DFT results

Task: estimate the ωB97M-V//ωB97X-D3(BJ) result for the gas-phase dissociative ionization e⁻ + SF2Cl → SF2⁺ + Cl + 2 e⁻ (remark: not checked against measurements).
Answer: 0 K thermochemical threshold energy 11.05 eV

Task: estimate the r2SCAN result for an O atom (bonded to 3 In at 2.02 to 2.11 Å) in In₂O₃ in the amorphous state (defect-free, quenched sample 1) (remark: such values missed their lab check; a learned potential made the glass).
Answer: nuclear quadrupole coupling constant C_Q of ¹⁷O 4.77 MHz and EFG asymmetry parameter η 0.41

Q: What does RPBE//rev-vdW-DF2 give for the step in which adsorbed Rh(CH₂CHCH₂)(CO)₂ and adsorbed O react to give adsorbed Rh(CH₂CHCH)(CO)₂ and adsorbed OH on Rh(211)?
A: The activation barrier with respect to the separately adsorbed reactants is 1.57 eV.

Task: estimate the HSE06 ΔSCF on r2SCAN+rVV10 geometries result for an O atom (bonded to C, and to Ge of the surface) of intact adsorbed acetic acid on bare Ge(100) in the p(2×2) buckled-dimer reconstruction (coverage 0.78 per nm²) (remark: not checked against measurements; less sure, as electrons probably drifted into a level that the hole pulls down).
Answer: O 1s binding energy minus that of O bonded to C in gaseous AcOH -0.11 eV